Calculated properties

a-Ga-Zn-O (cation ratio Ga:Zn = 5:1), Ga atom (bonded to 4 O at 1.83 to 1.89 Å), defect-free, melt-quenched sample 5; HSE06 on r²SCAN geometries (remark: such values missed their lab check; a learned potential made the glass); ⁷¹Ga QCC (C_Q): 10.5 MHz
a-In-Ga-O (cation ratio In:Ga = 1:5), Ga atom (bonded to 4 O; 3.85 Å from the defect) at an O vacancy (charge +2; the missing O was bonded to 3 Ga; nearest metals Ga at 2.1 Å, Ga at 2.3 Å, Ga at 2.7 Å, Ga at 2.7 Å and Ga at 3.8 Å); r2SCAN meta-GGA (remark: such values missed their lab check; a learned potential made the glass); ⁷¹Ga QCC (C_Q): -22.0 MHz; asymmetry ηQ of the quadrupole coupling tensor: 0.59
amorphous In-Ga oxide (In:Ga = 1:2), Ga atom (bonded to 5 O at 1.84 to 2.00 Å), defect-free, quenched sample 5; r2SCAN meta-GGA (remark: such values missed their lab check; a learned potential made the glass); ⁷¹Ga QCC (C_Q): -15.8 MHz; asymmetry ηQ of the quadrupole coupling tensor: 0.88
a-Ga-Zn-O (cation ratio Ga:Zn = 2:1), Ga atom (bonded to 4 O; 3.74 Å from the defect) at an O vacancy holding one H (charge +1; as H on metal; the missing O was bonded to 2 Ga and 1 Zn; nearest metals Ga at 1.6 Å, Zn at 1.9 Å, Ga at 2.1 Å, Zn at 3.4 Å and Zn at 3.7 Å); LAK on r²SCAN geometries (remark: such values missed their lab check; a learned potential made the glass); ⁷¹Ga QCC (C_Q): 13.0 MHz
amorphous phase of In-Ga-Zn-O with 1:4:1 cation stoichiometry, Ga atom (bonded to 5 O; to 4 O without the defect; 2.66 Å from the defect) at interstitial H (charge -1; as a hydroxyl; nearest metals Ga at 2.5 Å, Ga at 2.7 Å, In at 2.7 Å, In at 2.7 Å and Zn at 2.8 Å); HSE06 on r²SCAN geometries (remark: such values missed their lab check; a learned potential made the glass; metals trap two of the electrons, and in HSE06 such forms are almost never as stable as charge +1; includes a lasting rearrangement of the glass; the sign means little, as η is near 1); ⁷¹Ga QCC (C_Q): -15.8 MHz
a-Ga-Zn-O (cation ratio Ga:Zn = 1:1), Ga atom (neighbours O at 1.84, 1.85 and 1.93 Å; H at 1.71 Å; nearest metal Ga at 2.86 Å; 1.71 Å from the defect) at an O vacancy holding two H (charge +2; as one H on metal and a hydroxyl; the missing O was bonded to 2 Ga and 1 Zn; nearest metals Ga at 1.9 Å, Ga at 1.9 Å, Ga at 3.5 Å, Zn at 3.8 Å and Ga at 3.8 Å); r2SCAN meta-GGA (remark: such values missed their lab check; a learned potential made the glass; includes a lasting rearrangement of the glass); ⁷¹Ga QCC (C_Q): -21.5 MHz; asymmetry ηQ of the quadrupole coupling tensor: 0.61